* Ba3V2O7 [I4/mmm]: PBE+U net magnetic moment μ 0.0 μB per atom
* FePdCo2 [I4/mmm], ε_biax = +2.4% in the (001) plane: r2SCAN+rVV10 net magnetic moment μ 1.8 μB per atom